{"compound": "GaN (gallium(III) nitride)", "system": "complex of Be substituting for Ga and P substituting for N, in its lowest form at each charge", "method": "hybrid DFT (HSE06)", "remark": "not checked against measurements", "ΔE_f (q = -1, E_F = E_VBM) at a hydrostatic volume change ΔV/V_0 = -1.5% [meV]": 129, "ΔE_f (q = -1, E_F = E_VBM) at a hydrostatic volume change ΔV/V_0 = +1.5% [meV]": -130, "strain-induced shift in formation energy under -2% in-plane biaxial strain on (001), q = -1, E_F = E_VBM [meV]": 192, "strain-induced shift in formation energy under +2% in-plane biaxial strain on (001), q = -1, E_F = E_VBM [meV]": -347, "change in defect formation energy at -1% strain under uniaxial stress along [100] for charge state -1, most favorable orientation, Fermi level at the VBM [meV]": -25, "change in defect formation energy at +1% strain under uniaxial stress along [100] for charge state -1, most favorable orientation, Fermi level at the VBM [meV]": -82}
{"compound": "corundum (aluminum oxide)", "system": "complex of La substituting for Al and La substituting for Al, in its lowest form at each charge", "method": "hybrid DFT (HSE06)", "remark": "the supercell may bias an open shell's anisotropy; not checked against measurements", "ΔE_f (q = -1, E_F = E_VBM) at a hydrostatic volume change ΔV/V_0 = -1.5% [meV]": 941, "strain-induced shift in formation energy under -2% in-plane biaxial strain on (001), q = -1, E_F = E_VBM [meV]": 2465, "change in defect formation energy at -1% strain under uniaxial stress along [100] for charge state -1, most favorable orientation, Fermi level at the VBM [meV]": 381, "change in defect formation energy at +1% strain under uniaxial stress along [100] for charge state -1, most favorable orientation, Fermi level at the VBM [meV]": -506}